Within r²SCAN-D4//ωB97X-D3(BJ), the metathesis reaction B(CH3)3 + SiCl(CH3)3 → BCl(CH3)2 + Si(CH3)4 in the gas phase (remark: not checked against measurements) is found to have a reaction enthalpy at 298 K of 16.0 kJ/mol.
Within CCSD(T)//ωB97X-D3(BJ), the metathesis reaction ZrHF3 + AlH3 → ZrH2F2 + AlH2F in the gas phase (remark: not checked against measurements) is found to have a reaction enthalpy at 298 K of 43.0 kJ/mol.